According to AK13, orthorhombic Ga1 O1 P1 Zn1 (#29) has a calculated Eg^dir of 2.174 eV.

According to HSE06, TiNi2Si2 (I4/mmm) has a C33 of 307.4 GPa, a C44 of 74.76 GPa, a VRH Poisson's ratio of 0.351, a speed of sound (longitudinal, polycrystalline) of 6.726 km s⁻¹, an aggregate shear-wave velocity VS of 3.220 km s⁻¹ and a Debye temperature ΘD from the average sound velocity of 463.0 K.